{"formula": "Sr6IrPt", "sg": "P-31c", "case": "neutral Sr-on-Pt antisite, 32-atom cell, from the pure elements", "xc": "DFT-PBEsol", "energy of formation [eV]": 2.8}
{"formula": "GaPbIO6(11-20) surface", "sg": "No. 149", "case": "10.3 Å thick film", "xc": "DFT-PBEsol", "surface energy [J m-2]": 1.0}
{"formula": "Ag6Cu5Al", "sg": "No. 38", "xc": "DFT-HSE06", "mean density of states in a window of roughly ±0.4 eV centred on EF [states/eV per atom]": 0.255}
{"formula": "Pd5HgP", "sg": "No. 123", "case": "gold at the mercury position (Au_Hg), 1-in-4 replacement", "xc": "vdW-DF3-opt1", "mean density of states in a window of roughly ±0.4 eV centred on EF [states/eV per atom]": 0.466}
{"formula": "Mg2CrFeAl2O8", "sg": "No. 44", "xc": "DFT-r2SCAN", "remark": "not the ground state", "B0 [GPa]": 192}
{"formula": "Fe2Ir", "sg": "C2/m", "case": "(110) surface, 5.3 Å film", "xc": "DFT-r2SCAN", "electron work function [eV]": 4.4}
{"formula": "Mn5Fe", "case": "(010)-cut slab, film thickness ~11 Å", "xc": "DFT (LDA)", "remark": "doubtful", "net spin moment [Bohr magnetons per atom]": 0.3}
{"formula": "gamma-TiAl", "sg": "No. 123", "xc": "DFT-r2SCAN", "mean density of states in a window of roughly ±0.4 eV centred on EF [states/eV per atom]": 0.806}
{"formula": "SrMg6Zn4", "sg": "No. 187", "case": "neutral zinc vacancy defect (Vac_Zn) (9-fold site), 33-atom simulation cell", "xc": "DFT-r2SCAN", "average outward breathing displacement of the defect's nearest neighbours [angstrom]": -0.026, "largest host-atom relaxation distance [angstrom]": 0.247}
{"formula": "MoFe2Pt3", "sg": "P4/mmm", "case": "(110) surface, 3.8 Å film", "xc": "DFT-r2SCAN", "net spin moment [Bohr magnetons per atom]": 1.3}
{"formula": "Ru5Rh", "sg": "P-6m2", "case": "(11-20) surface, 6.7 Å film", "xc": "DFT-r2SCAN", "mean density of states in a window of roughly ±0.2 eV centred on EF [states/eV per atom]": 1.300}
{"formula": "WFe4Al", "sg": "F-43m", "xc": "DFT-r2SCAN", "mean density of states in a window of roughly ±0.4 eV centred on EF [states/eV per atom]": 0.604, "spin polarization ratio near the Fermi energy [%]": 22.33, "maximum site-projected spin moment [Bohr magnetons]": 2.380}
{"formula": "Cd2HgSe2Te", "sg": "Cm", "case": "(010) surface, 4.4 Å film", "xc": "DFT-r2SCAN", "surface energy [J m-2]": 0.2}
{"formula": "Ba2GeBi2", "sg": "No. 12", "xc": "DFT-PBEsol", "shear modulus (VRH average) [GPa]": 13.61, "Young's modulus (Voigt–Reuss–Hill average) [GPa]": 35.76, "Hill-averaged Poisson ratio": 0.313, "speed of sound (longitudinal, polycrystalline) [km/s]": 2.655, "polycrystalline shear wave velocity [km/s]": 1.384, "elastic Debye temperature θD [K]": 139.9}
{"formula": "Ca2CuAl3", "sg": "No. 194", "xc": "SCAN+rVV10", "mean density of states in a window of roughly ±0.4 eV centred on EF [states/eV per atom]": 0.387}
{"formula": "SrScAs(100) surface", "sg": "No. 129", "case": "10.6 Å thick film", "xc": "DFT-HSE06", "remark": "doubtful: it includes the strain energy of another functional's geometry", "surface energy [J m-2]": 0.8}
{"formula": "mitrofanovite Pt3Te4", "sg": "R-3m", "case": "(11-20) surface, 6.0 Å film", "xc": "DFT-r2SCAN", "electron work function [eV]": 4.8}
{"formula": "KEuSiS4", "sg": "No. 11", "case": "aluminum at the silicon position (Al_Si), 1-in-4 replacement", "xc": "DFT-HSE06", "remark": "doubtful: the run may have ended in a false, metastable or unconverged electronic or spin state", "mean density of states in a window of roughly ±0.4 eV centred on EF [states/eV per atom]": 0.204, "spin polarization ratio near the Fermi energy [%]": 83.26}
{"formula": "Ni2Ag2In5Bi", "sg": "P3m1", "xc": "DFT (LDA)", "remark": "doubtful: it includes the strain energy of another functional's geometry", "formation energy [eV/atom]": 0.0}
{"formula": "In6GaP6Sb", "sg": "No. 8", "xc": "LAK", "theoretical energy of the lowest unoccupied state relative to the highest occupied state [eV]": 0.000}
{"formula": "Cd4Se3Te", "sg": "No. 6", "case": "phosphorus at the selenium position (P_Se) (site 3 of 3), 1-in-12 replacement", "xc": "DFT-HSE06", "remark": "doubtful: it includes the strain energy of another functional's geometry", "substitutional energy [eV]": 2.6}
{"formula": "Nb2W5Mo5", "sg": "No. 12", "xc": "DFT-PBEsol", "mean density of states in a window of roughly ±0.4 eV centred on EF [states/eV per atom]": 0.469, "shear modulus (VRH average) [GPa]": 129.1, "Young's modulus (Voigt–Reuss–Hill average) [GPa]": 336.0, "Hill-averaged Poisson ratio": 0.301}
{"formula": "Pt5Ag4(110) surface", "sg": "No. 139", "case": "12.0 Å thick film", "xc": "DFT-HSE06", "mean density of states in a window of roughly ±0.2 eV centred on EF [states/eV per atom]": 0.504}
{"formula": "Nb2CuCS2", "sg": "P3m1", "case": "(11-20) surface, 5.0 Å film", "xc": "DFT-PBEsol", "electron work function [eV]": 4.8}